Computed values

Within r2SCAN meta-GGA, BNb$_{4}$Si in P4/mcc is found to have a mean Bader charge (Nb) of 0.66 e, a mean Bader charge (Si) of -1.19 e and a mean Bader charge (B) of -1.47 e. RbTl4Br5 in Immm was studied in r2SCAN+rVV10, where its band centre from the valence band top (filled shells, Br 4p) equals -1.86 eV.